Calculated properties

formula  system  method  remark  uncorrected ΔEH vs. stoichiometric interface and H2 (0 K) [eV per H added]
polar Pca2_1 HfO2(111) slab between the (0001) faces of two ruthenium electrodes shorted together  6 cation planes thick, hcp Ru strained to fit the film, abrupt single-domain model, polarization counted from cubic fluorite, with 1/2 H added for each outermost cation at its top interface, polarized away from the top interface  r2SCAN+rVV10  not checked against measurements; includes any change in the interface's reconstruction  -0.38